Calculated properties

- trigonal CsLaFeZr6Cl18 [#163]: r2SCAN+rVV10 occupied Fe 3d band centre relative to the VBM -1.53 eV, n(Zr 4d) per atom summed over filled states 2.7, n(Cl 3p) per atom summed over filled states 5.4, occupied Cl 3p band centre relative to the VBM -4.03 eV
- BiInMoO6 [P-31c]: DFT (r2SCAN) valence-band separation E_v1 − E_v2 1.13 eV